Formula & System & Functional & Remark & min. d(Al–Cl), adsorbate Al to surface Cl [Å] & Maximum change in Al–Cl bond length upon adsorption [Å] & Maximum change in Al–C bond length upon adsorption [Å] & Maximum change in C–H bond length upon adsorption [Å] \\
\hline
AlMeCl2 adsorbed on Si(100)-(2×1), with one Cl on each dimer atom & molecular adsorption, coverage 0.85 nm⁻² & r²SCAN+rVV10 & at best metastable, as a reacted form is lower in r2SCAN+rVV10 & 2.69 & 0.016 & 0.008 & 0.002 \\